Computed values

## HfSnS2Se2 (space group P3m1, trigonal), antimony on the selenium site (Sb_Se) (next to 3 Hf), 25% Sb
r²SCAN results
computed energy gap between occupied and unoccupied states: 0.000 eV

## cubic GaAs, tin on the arsenic site (Sn_As), 1 in 16
DFT-LDA results
computed energy gap between occupied and unoccupied states: 0.000 eV

## TiSi3O8 (space group Cmmm, orthorhombic), neutral vacant oxygen site (Va_O) (site 1 of 3), 24-atom cell
HSE results
computed energy gap between occupied and unoccupied states: 2.021 eV

## InSb (space group I-4m2, tetragonal), lead on the indium site (Pb_In), under +1.5% of biaxial strain in the (001) plane, 25% Pb
WC results
computed energy gap between occupied and unoccupied states: 0.000 eV

## Cd5Hg2SeTe6 (space group Imm2, orthorhombic)
DFT-LDA results
computed energy gap between occupied and unoccupied states: 0.000 eV

## Hg2SeTe (space group P3m1), Au substituting for Hg (next to 3 Se and 1 Te), 1 in 18
DFT-LDA results
computed energy gap between occupied and unoccupied states: 0.000 eV

## TiGe3O8 (space group Cmmm, orthorhombic), fluorine on the oxygen site (F_O) (site 2 of 3), 1 in 16
GGA-PBEsol results
computed energy gap between occupied and unoccupied states: 0.000 eV

## MgCdZn2O4 (space group Amm2, orthorhombic), silver on the cadmium site (Ag_Cd), 1 in 4
HSE06@PBE results
computed energy gap between occupied and unoccupied states: 1.270 eV
net spin magnetic moment per cell: 1 μB
largest atomic spin magnetic moment: 0.296 μB